Computed values

## C$_{11}$H$_{11}$BrN$_2$O$_2$ (#4)
r2SCAN+rVV10 shifted to the HSE06 gap results
static refractive index n(0): 1.89
ε$_∞$: 3.57
refractive index at 589 nm: 2.02
optical anisotropy Δn in the long-wavelength limit: 0.562
birefringence Δn at 589 nm: 0.750
photon energy hν at the 1 per micron onset of direct absorption: 2.44 eV

## HfTcSn (#139)
r2SCAN results
lightness (L*): 75
colour parameter a*: 0.00
b* value: 1
C*$_{ab}$: 1